KLiBaH4 (Cmcm) was studied in r2SCAN shifted to the HSE06 gap, where its E_onset (direct absorption, α = 1/μm) equals 4.43 eV, its calculated excess of the optical onset over the energy gap equals 0.52 eV, its E_onset (direct absorption, α = 10/μm) equals 4.76 eV, its optical absorption coefficient for vertical transitions at a wavelength of 589 nm equals 0.00 per μm and its ideal solar cell efficiency for a 0.5 μm thick absorber with direct absorption only equals 0.0 %.